formula; symmetry; system; functional; result
SrF2; -; (111) film, about 10 Å thick, with Cl for the outermost F; DFT-HSE06; calculated bandgap 6.79 eV
VCoSi; Pnma; (100) surface, 5.9 Å film; DFT-PBEsol; surface energy σ 3.42 J m⁻²